crystal	system	functional	remark	result
the aqueous cleavage of the Ti-O bond of Ti(OH)F2-OTi(OH)3 (a cluster model of TiO2) by HF with H3O⁺	3 further explicit waters, etchant at 1 mol/L, its parts already together, a path on which the metal first binds the new group	PBE0-D3(BJ)/SMD//B3LYP-D4	this method missed its lab check; the change with temperature is unreliable; the metal has fewer neighbors than in many solids, so may react far more easily than its film; the metal may hold too few waters; ωB97M-V's barriers on metals are below measured ones; forms with a further bridge, which can be much lower, were left out	common logarithm of the transition-state theory (TST) rate per bond per second with 1 molar pre-associated etchant at 80 °C 4.9
aqueous oxidation of the Si-Ge bond of Si(OH)-Ge at a corner of a ten-atom cage cut from silicon and capped with H, as on a (111) face, with Si elsewhere (a cluster model of SiGe) by HO2⁻	3 extra explicit H2O, [etchant] = 1 M, multistep oxidation pathway	LC-ωPBE-D3(BJ)/SMD//B3LYP-D4	this method missed its lab check; the change with temperature is unreliable; ωB97M-V's barriers for Ge and SiGe are far above those from measured etch rates	log10 of the Eyring rate constant per bond (s⁻¹) at 80 °C and 1 M etchant 3.1